DFT results

With DFT (r2SCAN), we obtain for Ni4Pd2Pt [Cmmm] a net magnetization of 0.6 Bohr magnetons per atom.
With DFT (r2SCAN), we obtain for CsLaCuO3 [C2/m] a net magnetization of 0.0 Bohr magnetons per atom.
Calculations on Y3Zn4In2 [C2/m] with DFT (r2SCAN) yield a net magnetization of 0.1 Bohr magnetons per atom.
Calculations on tetragonal Y4PtSe3 [I4/mmm] with DFT (r2SCAN) yield a net magnetization of 0.2 Bohr magnetons per atom.
Calculations on TlUH2Br8 [P-1] with r²SCAN+rVV10 yield a net magnetization of 0.1 Bohr magnetons per atom.
With DFT (r2SCAN), we obtain for monoclinic AgPdAs2O7 [C2] a net magnetization of 0.0 Bohr magnetons per atom.
Calculations on tetragonal La2CrC2 [P4_2/mnm] with DFT (r2SCAN) yield a net magnetization of 0.2 Bohr magnetons per atom.
Calculations on hexagonal Co3InSn5 [P6/mmm] with DFT (r2SCAN) yield a net magnetization of 0.1 Bohr magnetons per atom.
Calculations on rhombohedral Tl3MnO6 [R-3] with DFT (r2SCAN) yield a net magnetization of 0.1 Bohr magnetons per atom.
Calculations on trigonal NaLiReCl6 [P-31c] with DFT (r2SCAN) yield a net magnetization of 0.0 Bohr magnetons per atom.
With r²SCAN+U, we obtain for triclinic AgCuNiF6 [P-1] a net magnetization of 0.2 Bohr magnetons per atom.
Calculations on monoclinic BiMgCrO5 [P2_1/c] with r²SCAN+U yield a net magnetization of 0.1 Bohr magnetons per atom.